Simulation summary

We ran r2SCAN meta-GGA on the Gd2CoGe2(20-1) surface [C2/m, no. 12] (Gd-terminated, with GdGe beneath) and found that its E_vac − EF is 2.66 eV.

We ran r2SCAN with HSE06 band edges on O on Sb's site in orthorhombic ZnSb [Pbca] and found that its acceptor ionization energy (0/-) is 0.00 eV, its (0/-) thermodynamic transition level below the conduction band edge is 0.62 eV, its (-/2-) thermodynamic transition level above the valence band edge is 0.02 eV, its (-/2-) thermodynamic transition level below the conduction band edge is 0.60 eV, its (2-/3-) thermodynamic transition level above the valence band edge is 0.04 eV and its (2-/3-) thermodynamic transition level below the conduction band edge is 0.58 eV.